When monoclinic BiCuTiO4 [P2_1] is calculated with r2SCAN+rVV10, the theoretical density is 7.02 g/cm3, the formation energy with respect to competing phases is 182 meV per atom and the cohesion energy is 5.18 eV/atom.

When monoclinic LiAl(SeO4)2 [C2/m] is calculated with r2SCAN, the compression modulus is 47 GPa.

We ran r2SCAN+rVV10 on monoclinic Si2CO2 [P2_1] and found that its formation energy with respect to competing phases is 68 meV per atom.

We ran r2SCANh on monoclinic SrCaFeNbO6 [C2/c] and found that its cell volume per atom is 12 Å³ per atom.

We ran r2SCAN+rVV10 on Ga2SbAs3 [P3m1] and found that its formation enthalpy is -0.3 eV/atom.

We ran r2SCAN+rVV10 on monoclinic AuCrSnTe5 [Cm] and found that its magnetic moment per atom is 0.0 μB/atom.

When Ta4Si [P4/mcc] is calculated with r2SCAN, the magnetic moment per atom is 0.0 μB/atom.

We ran r2SCAN with spin-orbit coupling, self-consistent on orthorhombic Mn2BiSb [Pmmn] and found that its magnetic anisotropy constant K (r²SCAN, self-consistent) is 2.33 MJ/m³ and its E_MCA per magnetic atom (self-consistent r2SCAN+SOC) is 0.668 meV.

When cubic La4RhH8 [Pm-3m] is calculated with r2SCAN (remark: the crystal is unstable), the energy cost of H2 loss is -4.61 eV per molecule.

When Sc2WN4 [Pnma] is calculated with r2SCAN+rVV10, the magnetic moment per atom is 0.0 μB/atom.

We ran PBEsol on hexagonal Ti2Fe2GaC3 [P6_3/mmc] and found that its formation enthalpy is -0.5 eV/atom.

We ran r2SCAN on tetragonal Sm2MoMn2FeGe4 [P-4m2] (remark: 4f moments left out) and found that its largest site-resolved magnetic moment is 3.67 μB, its saturation magnetisation μ_0M_s is 0.24 T, its unsigned degree of spin polarisation at EF is 7 % and its lowest energy among non-FM spin configurations, referenced to FM is -107.3 meV per magnetic atom.